When the reaction GeH4(g) + H* → GeH3* + H2(g) (exchange with a surface group; the molecule's Ge atom gives one of its own H atoms to the leaving group, and takes the surface's) at a surface Si atom on Si(111) surface covered with adsorbed hydrogen (periodic surface cell, 1.15 nm²) is calculated with r2SCAN+rVV10, the d_Ge-Si (new bond, final state) is 2.38 Å and the d_Ge-H (new bond, final state) is 1.53 Å.